MoRuGe4 (#11), (100) slab, 12.6 Å slab by DFT-r2SCAN -> E_surf 1.22 J/m^2
MgPtSn (#189), (10-10) slab, 4.3 Å slab by MS-PBEl (remark: doubtful: it includes the strain energy of another functional's geometry) -> E_surf 1.10 J/m^2
NiCu3 (I4/mmm), (100) surface, 7.1 Å film by DFT-HSE06 (remark: doubtful: it includes the strain energy of another functional's geometry) -> E_surf 1.61 J/m^2
Ta8Nb3 (#12), (100) slab, 7.7 Å slab by HISS (remark: doubtful: it includes the strain energy of another functional's geometry) -> E_surf 3.06 J/m^2
MgHf2Ni2 (#127), (100) slab, 7.2 Å slab by vdW-DF-cx (remark: doubtful: it includes the strain energy of another functional's geometry) -> E_surf 2.19 J/m^2
NiCu4Al2 (#8), (010) slab, 5.4 Å slab by DFT (LDA) (remark: doubtful: it includes the strain energy of another functional's geometry) -> E_surf 1.97 J/m^2
Pd5Se (#12), (100) slab, 11.5 Å slab by DFT-HSE06 (remark: doubtful: it includes the strain energy of another functional's geometry) -> E_surf 1.08 J/m^2
LiCdInSe3 (Cm), (010) surface, 6.3 Å film by DFT-PBEsol -> E_surf 0.41 J/m^2
CaAs (P-62m), (10-10) surface, 4.5 Å film by DFT (LDA) (remark: doubtful: it includes the strain energy of another functional's geometry) -> E_surf 1.00 J/m^2
LaNb2Al4 (#139), (100) slab, 14.0 Å slab by HSE03 (remark: doubtful: it includes the strain energy of another functional's geometry) -> E_surf 1.63 J/m^2
SiGe2N4 (#11), (010) slab, 4.5 Å slab by DFT-PBEsol -> E_surf 2.46 J/m^2
HfIr2In (#139), (100) slab, 4.3 Å slab by DFT-HSE06 (remark: doubtful: it includes the strain energy of another functional's geometry) -> E_surf 2.11 J/m^2
CdHg2Se2Te (#36), (100) slab, 19.8 Å slab by DFT-r2SCAN -> E_surf 0.15 J/m^2
YAgOSe (#166), (11-20) slab, 7.9 Å slab by DFT (LDA) (remark: doubtful: it includes the strain energy of another functional's geometry) -> E_surf 0.76 J/m^2
Pd2Ni (#12), (100) slab, 9.8 Å slab by DFT-r2SCAN (remark: doubtful: it includes the strain energy of another functional's geometry) -> E_surf 1.84 J/m^2
ScZr3Cu4 (#123), (110) slab, 11.3 Å slab by DFT-HSE06 (remark: doubtful: it includes the strain energy of another functional's geometry) -> E_surf 1.60 J/m^2
Ba2AuCu (#160), (11-20) slab, 6.8 Å slab by DFT-PBEsol -> E_surf 0.58 J/m^2
Ta2W (#164), (10-11) slab, 9.2 Å slab by DFT-PBEsol -> E_surf 3.56 J/m^2
PtPdNi2 (#160), (11-20) slab, 5.3 Å slab by DFT-r2SCAN -> E_surf 1.96 J/m^2
CaYPt4Sn2 (P-6m2), (11-20) surface, 9.0 Å film by DFT-r2SCAN -> E_surf 1.17 J/m^2
AgSnBi (R-3m), (11-20) surface, 9.0 Å film by SevenNet-l3i5 (machine-learned potential) -> E_surf 0.30 J/m^2
Cu8Ge (#139), (100) slab, 11.4 Å slab by r2SCAN+SOC (remark: doubtful: it includes the strain energy of another functional's geometry) -> E_surf 1.62 J/m^2
NiCu2Al2 (#8), (010) slab, 3.5 Å slab by MACE-MPA-0 (machine-learned potential) -> E_surf 1.53 J/m^2
WRu2Ga (#123), (110) slab, 6.3 Å slab by DFT-r2SCAN -> E_surf 2.38 J/m^2